Calculated properties

SiTi (space group Pnma, orthorhombic), He hopping between interstitial positions, along [010], the fastest diffusion direction | r2SCAN + harmonic transition-state theory (remark: not checked against measurements) | log10 diffusivity (m²/s, T = 100 °C): -11.8 | log10 diffusivity (m²/s, T = 400 °C): -9.7 | log10 diffusivity (m²/s, T = 800 °C): -8.7 | diffusion Ea (local Arrhenius slope, 400 °C): 0.35 eV | log10 D0 (D0 in m²/s, T = 400 °C): -7.0
bare Si(100), with buckled dimers (p(2×2)), O atom (in ClMoO2; bonded to Mo, and to Si of the surface; one of 2 alike) of reacted MoO2Cl2 (split into ClMoO2 (on Si) and Cl (on Si)), coverage 0.85 per nm² | HSE06 ΔSCF on r2SCAN+rVV10 geometries (remark: its lab check passed, but had no case like this; other products may be lower) | binding energy Eb of the oxygen 1s level with respect to the vacuum level of the surface without adsorbates (calibrated to one measured line): 535.61 eV